DFT results

HSE03 run on TaCo2B2 [I4/mmm], -1.5% biaxial strain in the (110) plane finished: lowest zone-center optical phonon frequency (negative if imaginary) = 157.4 cm-1
r²SCAN run on Mn2AlGe [I4mm], +2% uniaxial strain along [110], other dimensions held finished: average v_F = 2.021 10⁵ m/s, strain energy per atom = 4.838 meV atom⁻¹, tension-positive uniaxial stress = 5.758 GPa
GGA-PBEsol run on monoclinic Hf3Sr2O8 [C2/m], under an applied pressure of 1.5 GPa finished: volume per atom = 15 Å^3/atom
mBEEF run on Al5P3Sb2 [R3m] finished: hole effective mass (harmonic mean over directions) = 0.310 m0
r²SCAN run on tetragonal InCd2AgS4 [I-42m], (001) biaxial strain, ε = -4.5% finished: a = 5.627 Å, c-axis length = 12.28 Å, density = 4.918 g/cm^3, average distance from each atom to its closest neighbor = 2.491 Å, smallest first-neighbour distance of cadmium = 2.527 Å, maximum distance from Cd to its first-shell neighbors = 2.527 Å
PET-MAD-S 1.6+D3(BJ) (machine-learned potential) run on orthorhombic tin nitride [Pnma], in the unit cell of Zr3N4 (remark: without LO-TO splitting) finished: ω_max(Γ) = 751 cm-1
PET-OMat-S (machine-learned potential) run on trigonal zinc oxide [P3m1], under biaxial strain of +2.4% in the (0001) plane, other dimensions fixed finished: lowest zone-center optical phonon frequency (negative if imaginary) = 61.23 cm-1
r2SCAN+rVV10 run on tetragonal Co5SbTe2 [I4/mmm] (remark: without LO-TO splitting) finished: ω_max(Γ) = 294 cm-1
AFQMC run on monoclinic PS2 [C2/m] finished: atomization energy per atom = 3.127 eV atom⁻¹
r2SCAN+SOC run on tetragonal AlTi2W [P4_2/mmc] finished: enthalpy of formation = -0.2 eV atom⁻¹
MACE-MPA-0 (machine-learned potential) run on trigonal Nb2SbAu9 [P-3m1] (remark: doubtful: it relaxed to a cell whose proportions differ from the given one's by over 8%) finished: enthalpy of formation = 0.1 eV atom⁻¹
MS1 run on A15 Mo3Ge finished: enthalpy of formation = -0.2 eV atom⁻¹ [experiment: formation enthalpy -21 kJ/mol]